DFT results

scalar-relativistic Hartree-Fock predicts that the manganese–molybdenum neutral-atom pair in isolation (spin treatment: unrestricted, state: lowest found) (remark: unlike r2SCAN's) has a net number of unpaired spins (0.5 Å apart) of 3. rev-vdW-DF2 with HSE06 band edges gives interstitial Ru in trigonal Te in P3121 (with the pure elements as reservoirs) (remark: an unsure finite-size correction; a lower state may be missing; not checked against measurements) a formation energy with Fermi level in mid gap of 1.36 eV and a most stable charge with Fermi level in mid gap of 0.00 e. r2SCAN+rVV10 on rev-vdW-DF2 geometries predicts that an ordered monolayer of the phosphonic acid C12H27O3P (R-PO(OH)2 → RPO3* + H2, R = dodecyl) on bare (100)-oriented TiN surface (areal density 4.48 nm⁻², 2-molecule supercell) (remark: not checked against measurements) has a reaction energy per molecule (from the uncoated surface and the gas, negative if favourable) of -3.83 eV and a work function of the uncoated surface of 2.78 eV. harmonic transition-state theory on RPBE//rev-vdW-DF2 gives the dissociation of adsorbed MoCl5 into adsorbed MoCl4 and Cl on NH-precovered Mo(110) (10.7 NH per nm²) (in-plane cell area 1.12 nm²) (remark: the barrier may be too high, as the path starts above the reactants' lowest state; the layer rearranges into a higher form than its reference, and a lower one may exist; may be too fast, as any rise to the separated fragments isn't counted) a log10 of the reaction probability per collision from the gas (300 °C, if the layer doesn't block it) of -17.0. DFT (PBEsol) gives polar orthorhombic (Pca2_1) ZrO2, Ca on 3.12% of cation sites, compensating O vacancies on 1.56% of O sites, uncompensated O vacancies on 1.56% of O sites (at zero stress, single quasirandom Zr31CaO62 supercell without domain walls, tensor axes: 1 long axis, 3 along P (P = 0 in fluorite)) (remark: not checked against measurements) a piezoelectric constant e33 of -1.52 C/m², a piezoelectric constant e31 of -1.00 C/m², a piezoelectric constant e32 of -1.60 C/m², a piezoelectric constant e15 of -0.14 C/m² and a piezoelectric constant e24 of 0.78 C/m². optB88-vdW//r2SCAN+rVV10 gives butylphosphonic acid adsorbed on bare Cu(111) (1.48 nm² cell) (remark: not checked against measurements) a molecular adsorption energy (negative if bound) of -1.18 eV. r2SCAN+rVV10 gives perovskite-type PbTiO3 (space group P4mm, zero stress, pseudocubic axes with a ≤ b ≤ c) (remark: not checked against measurements; functionals give different forms of the perovskite cell; the cell is polar, so this may be a frozen ferroelectric's response) an ionic polarization from formal charges of 61.8 μC/cm². r2SCAN on r2SCAN+rVV10 geometries gives reacted NbCl5 (split into Cl4Nb (on Al and O) and Cl (on Al)) on bare α-Al2O3(0001) (coverage 0.73 per nm²) (remark: other products may be lower) a shift of the vacuum level by the adsorbate (relative to the adsorbate-free surface) of 0.86 eV. HISS gives interstitial molecular O2 in amorphous indium gallium oxide (In:Ga = 1:2) (averaged over sites adjacent to voids, EF at the CBM, relative to O2 gas) (remark: a learned potential made the glass; not checked against measurements, and a related check on crystals missed; without dispersion) a formation energy (charge 0) of 1.41 eV, a formation energy (charge -1) of 0.04 eV and a formation energy (charge -2) of -1.02 eV. rev-vdW-DF2 predicts that the reaction Ni(tmeda)Cl* → NiCl* + tmeda* on Al/Ni-terminated NiAl(110) (tmeda: tetramethylethylenediamine) (remark: this method puts whole depositions too far uphill) has a reaction energy (each species adsorbed separately) of 0.26 eV. hybrid DFT (HSE06) gives substitutional N at the O site in a-InGaZnO with In:Ga:Zn = 3:1:2 (O site originally coordinated by three In at 2.07, 2.13 and 2.15 Å, Fermi level at the CBM, relative to ½N2 and ½O2) (remark: a learned potential made the glass; not checked against measurements, and a related check on crystals missed; a single hole may be bound too weakly; one site in one model) a formation energy (charge 0) of 4.59 eV. r2SCAN-D4//ωB97X-D3(BJ) gives gas-phase negative ion formation via e⁻ + RuF(CO) → Ru(CO)⁻ + F (remark: not checked against measurements) a thermochemical threshold energy at 0 K of 3.22 eV. scalar-relativistic r2SCAN predicts that the tin–rhenium neutral-atom pair in isolation (lowest-energy electronic state found) has an energy of the next electron configuration found above the lowest (0.4 Å apart) of 0.11 eV, an energy of the next electron configuration found above the lowest (0.45 Å apart) of 0.58 eV, an energy of the next electron configuration found above the lowest (1.3 Å apart) of 0.62 eV, an energy of the next electron configuration found above the lowest (1.4 Å apart) of 0.24 eV, an energy of the next electron configuration found above the lowest (1.5 Å apart) of 0.36 eV and an energy of the next electron configuration found above the lowest (1.6 Å apart) of 0.12 eV. HSE06 (partly with r2SCAN force constants) + T-matrix and Boltzmann transport gives Er on Ga's site in ZnInGaO4 in R3m (ordered model, neutral, 1e20 defects/cm³, averaged over directions) (remark: the same calculation in r2SCAN missed its lab check; the real, disordered material conducts heat much less well) a lattice thermal conductivity at 300 K (free paths limited by boundaries to 20 nm) of 5.11 W/(m K), a lattice thermal conductivity at 300 K (free paths limited by boundaries to 100 nm) of 8.58 W/(m K) and a lattice thermal conductivity at 300 K (free paths limited by boundaries to 1000 nm) of 14.3 W/(m K). HSE06-D3(BJ)//r2SCAN+rVV10 predicts that the reaction [C2H3O2]* + MoCl5 → Cl* + [C2H3O2]MoCl4* at a full inhibitor layer of acetic acid (bound by AcOH + OH* → C2H3O2* + H2O; 4.1 per nm²), less one molecule per cell, on amorphous TiO2 with 4.1 OH/nm² (A = 1.46 nm² per cell) (remark: not checked against measurements; an unconfirmed saddle; one patch of a glass that a learned potential made; other bonds change too) has a transition-state energy (relative to the separated reactants) of -0.13 eV and an activation barrier (from the adsorbed state) of 1.25 eV. DFT (r2SCAN) predicts that I interstitial migration in Al2Cu in I4/mcm (I kicks out Al and occupies its site en route, highest-energy saddle for three-dimensional diffusion, (4 Cu + 5 Al)-coordinated I, host Al displaced off-site) has a shortest I-Cu distance of 2.63 Å, a shortest I-Al distance of 2.86 Å and a distance of I from the nearest ideal Al site (a vacated one) of 0.80 Å.